First-principles data

| compound | system | method | remark | binding energy of occupied level 24 (counted from the highest, with levels of like energy grouped) [eV] | binding energy of occupied level 25 (counted from the highest, with levels of like energy grouped) [eV] | binding energy of occupied level 26 (counted from the highest, with levels of like energy grouped) [eV] | binding energy of occupied level 27 (counted from the highest, with levels of like energy grouped) [eV] |
|---|---|---|---|---|---|---|---|
| gaseous Ge(OH)(hfac) | name: (hexafluoroacetylacetonato)(hydroxo)germanium | G0W0@ωB97X-D3(BJ)//ωB97X-D3(BJ) | not checked against measurements | 26.1 | 30.6 | 33.3 | 38.6 |